Computed values

Compound & Symmetry & System & Theory & Remark & Result \\
\hline
lead sulphide & P6$_{3}$mc, #186 & Sb replacing S, site fraction 1/18 & DFT-LDA & doubtful & total spin magnetic moment of the cell 0.242 μB; maximum site-projected spin moment 0.042 μB \\
HZO & P-4m2, #115 & N replacing O (next to 2 Zr), site fraction 1/16 & LAK & - & total spin magnetic moment of the cell 1 μB; maximum site-projected spin moment 0.512 μB \\
Ti$_{3}$VSi$_{4}$ & Pmmm, #47 & Mn replacing Ti (site 2 of 3), doped with 16.7% manganese & GGA-PBEsol & doubtful & total spin magnetic moment of the cell 1.448 μB \\
In$_{2}$GaAlO$_{6}$ & P-6m2, #187 & Cd replacing In, site fraction 1/6 & GGA-PBE & - & total spin magnetic moment of the cell 1 μB; maximum site-projected spin moment 0.099 μB \\
MgZn$_{2}$O$_{3}$ & Cmc2$_{1}$, #36 & N replacing O (site 2 of 3), doped with 16.7% nitrogen & PBE+D3(BJ) & doubtful: the moment doesn't fit the electron count, so bands are partly filled on this k-mesh & total spin magnetic moment of the cell 0.714 μB; maximum site-projected spin moment 0.165 μB \\
BaSr2Ti3O9 & Cmmm & neutral O vacancy (site 2 of 4), 30-atom cell & GGA-PBE & doubtful: the moment doesn't fit the electron count, so bands are partly filled on this k-mesh & total spin magnetic moment of the cell 1.188 μB; maximum site-projected spin moment 0.127 μB \\
alpha-Si3N4 & P31c & S substituting for N (site 4 of 4), 1 in 16 & rev-vdW-DF2 & doubtful: the moment doesn't fit the electron count, so bands are partly filled on this k-mesh & total spin magnetic moment of the cell 0.766 μB; maximum site-projected spin moment 0.050 μB \\
paraelectric antimony sulfide iodide & - & Si replacing Sb, site fraction 1/8 & r2SCAN+rVV10 & - & total spin magnetic moment of the cell 1 μB; maximum site-projected spin moment 0.265 μB \\
Y$_{3}$ScO$_{6}$ & R3, #146 & Ca replacing Y (site 1 of 3), site fraction 1/9 & DFT-LDA & - & total spin magnetic moment of the cell 1 μB; maximum site-projected spin moment 0.124 μB \\
Li2VAlO4 & Pmmn & neutral Li-on-V antisite, 32-atom cell & GGA-PBE & - & total spin magnetic moment of the cell 4 μB; maximum site-projected spin moment 1.582 μB \\
MgZnGe$_{2}$O$_{6}$ & R3, #146 & Ga replacing Ge (site 2 of 2), doped with 25% gallium & RPBE & - & total spin magnetic moment of the cell 0.999 μB; maximum site-projected spin moment 0.101 μB \\
WMoSeTe$_{3}$ & P3m1, #156 & As replacing Te (site 2 of 3), site fraction 1/12 & PBE0 & doubtful & total spin magnetic moment of the cell 0.500 μB; maximum site-projected spin moment 0.094 μB \\